Computed values

At the r²SCAN+rVV10 level, Ag₂HgSI₂ (space group Cmc2₁) shows a theoretical band gap of 1.72 eV.
At the r²SCAN shifted to the HSE06 gap level, Li₆HfTi₂N₆ (space group P-3) shows an onset of direct absorption at 1 per μm of 3.35 eV, a theoretical onset above band gap of 0.73 eV, an onset of direct absorption at 10 per μm of 3.36 eV, a direct absorption at 589 nm of 0.00 per μm and an efficiency of an ideal solar cell 0.5 μm thick by direct absorption of 1.5 %.